Simulation summary

GGA-PBEsol predicts that the (11-20) surface of VNbC2 (space group P-6m2) (4.5 Å film) has a work function of 4.02 eV.
GGA-PBEsol gives HT-clinoenstatite MgSiO₃ a theoretical smallest direct gap of 4.761 eV. Experiment gives MgSiO3 (enstatite, Pbca) a band gap of 8.8 eV (300 K, normal-incidence specular reflectance).
GGA-PBE gives Ni a lattice constant a of 3.518 Å, a density of 8.955 g/cm³, a mean distance to the nearest neighbour of 2.487 Å and a shortest distance between two atoms of 2.487 Å. When Ni (Fm-3m) is measured, a = 3.524 Å (fcc) and the density is 8.9 g/cm³ (fibre).
GGA-PBEsol predicts that the (001) surface of bcc Fe (space group Im-3m) (7.1 Å film) has a theoretical band gap of 0.00 eV. In experiments on bulk Fe (Im-3m), the band gap is 0 eV (a metal, no gap).